Computed values

Compound	Space group	System	Functional	Remark	Result
monoclinic HfO₂	P2₁/c	pair made of a C dopant on an O site and a La dopant on a Hf site (CO–LaHf), charge +3, on the O site with 3 Hf at 2.04 to 2.14 Å, atom: O with 2 Hf at 1.96 to 2.11 Å and 1 La at 2.39 Å, 2.4 Å from the defect	r2SCAN ΔSCF	such values missed their lab check	core-level O 1s binding-energy shift (relative to the same site in the perfect crystal) 0.56 eV; core-level O 1s binding-energy shift (relative to the mean over O's sites in the perfect crystal) 0.31 eV; initial-state part of the O 1s shift (relative to the same site in the perfect crystal) 0.65 eV; final-state (screening) part of the O 1s shift (relative to the same site in the perfect crystal) -0.09 eV
non-crystalline In–Ga–Zn oxide with [In]:[Ga]:[Zn] = 4:2:3	-	O atom (neighbours Ga at 1.97 Å (which has 6 O), In at 2.09 Å (4 O), In at 2.09 Å (5 O); 3.55 Å from the defect) at an O vacancy holding one H (charge -1; as H on metal; the missing O was bonded to 1 In, 1 Ga and 2 Zn; nearest metals Ga at 1.7 Å, Zn at 1.9 Å, Zn at 1.9 Å, In at 2.6 Å and Ga at 3.2 Å)	HSE06 ΔSCF on r2SCAN geometries	not checked against measurements; a learned potential made the glass; metals trap two of the electrons, and in HSE06 such forms are almost never as stable as charge +1; without the cell's charged background, about 0.2 eV higher per unit of positive charge	core-level O 1s binding-energy shift (relative to its element's mean in the defect-free film) -0.36 eV